Calculated properties

We ran r²SCAN+rVV10 on a 3-atom Nb cluster on bare W-terminated WC(0001) (lowest-energy 2D structure, lying flat) and found that its shortest Nb-Nb distance within the cluster is 2.38 Å, its shortest distance to a surface W atom is 2.49 Å, its net Bader charge on the cluster is 0.65 e, its net Hirshfeld spin moment on the cluster is 0.0 μB and its adhesion energy against the free cluster frozen in this shape (positive if bound) is 12.72 eV.
We ran DFT-PBEsol on the RuAl(110)-supported Nb_6 cluster (bare support) (energetically preferred 3D or upright adsorption geometry) and found that its shortest Nb-Nb distance within the cluster is 2.53 Å, its shortest distance to a surface Ru atom is 2.39 Å, its net Bader charge on the cluster is 1.35 e, its net Hirshfeld spin moment on the cluster is 0.0 μB and its adhesion energy against the free cluster frozen in this shape (positive if bound) is 20.44 eV.
When a 5-atom Nb cluster on Ru(0001), with a full layer of H in fcc hollows (lowest flat-lying form) is calculated with r²SCAN+rVV10, the shortest Nb-Nb distance within the cluster is 2.58 Å, the shortest distance to a surface H atom is 1.93 Å, the net Bader charge on the cluster is 2.98 e, the net Hirshfeld spin moment on the cluster is 1.1 μB and the adhesion energy against the free cluster frozen in this shape (positive if bound) is 13.93 eV.
We ran r²SCAN+rVV10 on Nb cluster with 6 atoms on Mo(110) (energetically preferred 3D or upright adsorption geometry) and found that its shortest Nb-Nb distance within the cluster is 2.54 Å, its shortest distance to a surface Mo atom is 2.57 Å, its net Bader charge on the cluster is 1.17 e, its net Hirshfeld spin moment on the cluster is 0.0 μB and its adhesion energy against the free cluster frozen in this shape (positive if bound) is 21.11 eV.
When Nb5 cluster on freestanding monolayer MoS2 with one in 16 top S atoms missing (energetically preferred 3D or upright adsorption geometry) is calculated with r²SCAN+rVV10, the shortest Nb-Nb distance within the cluster is 2.32 Å, the shortest distance to a surface S atom is 2.50 Å, the net Bader charge on the cluster is 2.04 e, the net Hirshfeld spin moment on the cluster is 0.9 μB and the adhesion energy against the free cluster frozen in this shape (positive if bound) is 7.95 eV.